Computed values

FrKCl2 (R-3m); DFT (PBEsol); elastic constant C33: 24.10 GPa; elastic constant C44: 12.30 GPa; Poisson's ratio (Hill average): 0.291; longitudinal speed of sound in a polycrystal: 2.623 km/s; transverse speed of sound in a polycrystal: 1.424 km/s; elastic Debye temperature: 142.5 K
Mn4BeSn7 (Immm), middle pair; HSE03; density of states within about 0.4 eV of the Fermi level: 0.447 states/eV per atom; spin polarisation near the Fermi level: -33.87 %; net spin moment of the cell: 26.31 μB; largest spin moment on one atom: 3.663 μB